Simulation summary

PbFe<sub>2</sub>SnO<sub>6</sub> [P4/mmm, no. 123] was studied in SevenNet-0 (machine-learned potential), where its average volume per atom equals 11.9 Å^3/atom.

Within PBE+D3, Janus SnSSe [P3m1] is found to have an average electron effective mass of 0.36 m₀.

ordered Sn<sub>0.25</sub>Ge<sub>0.75</sub>O<sub>2</sub> [P2, no. 3] (-2% uniaxial strain along [001]) was studied in HSE06@PBE, where its calculated band gap E<sub>g</sub> equals 3.54 eV.

Within PET-MAD-S 1.6 (machine-learned potential), Ti4MoC5 [R-3m] (+1.5% uniaxial strain along [0001], other dimensions held) is found to have an E(ε) − E(0) of 3.082 meV/atom and a uniaxial stress (+ tensile, − compressive) of 6.444 GPa.